KBS2 in R-3c; r²SCAN; maximum phonon frequency 952 cm^-1; centroid of the phonon DOS 308 cm^-1; first-moment Debye temperature 592 K; widest phononic band gap 304 cm^-1; E_ZPE 57.3 meV/atom; specific heat at constant volume at 298 K 0.699 J g⁻¹ K⁻¹
Ca2HN in #227; r²SCAN; maximum phonon frequency 839 cm^-1; highest long-wavelength LO phonon frequency ω_LO 839 cm^-1; centroid of the phonon DOS 370 cm^-1; first-moment Debye temperature 710 K; widest phononic band gap 102 cm^-1; E_ZPE 68.8 meV/atom
barium magnesium rhenium nitride Ba2MgReN4 in #11; r²SCAN; maximum phonon frequency 916 cm^-1; centroid of the phonon DOS 306 cm^-1; first-moment Debye temperature 588 K; widest phononic band gap 213 cm^-1; E_ZPE 57.0 meV/atom; specific heat at constant volume at 298 K 0.298 J g⁻¹ K⁻¹
BrC2CsN2Ni in #139; r²SCAN; maximum phonon frequency 2218 cm^-1; centroid of the phonon DOS 420 cm^-1; first-moment Debye temperature 805 K; widest phononic band gap 1609 cm^-1; E_ZPE 78.1 meV/atom; specific heat at constant volume at 298 K 0.424 J g⁻¹ K⁻¹
BaMn2Sn2 intermetallic in #139; r²SCAN (remark: may be too low, without LO-TO splitting); maximum phonon frequency 189 cm^-1
VTc2O8 in C2/m; r2SCAN+rVV10 (remark: has imaginary modes; may be too low, without LO-TO splitting); maximum phonon frequency 958 cm^-1
FeNaO4P in #62; r2SCAN+U; maximum phonon frequency 1142 cm^-1; highest long-wavelength LO phonon frequency ω_LO 1142 cm^-1; centroid of the phonon DOS 431 cm^-1; first-moment Debye temperature 827 K; widest phononic band gap 303 cm^-1; E_ZPE 80.2 meV/atom
monoclinic AgCNS; r²SCAN; maximum phonon frequency 2197 cm^-1; highest long-wavelength LO phonon frequency ω_LO 2197 cm^-1; centroid of the phonon DOS 402 cm^-1; first-moment Debye temperature 772 K; widest phononic band gap 1378 cm^-1; E_ZPE 74.8 meV/atom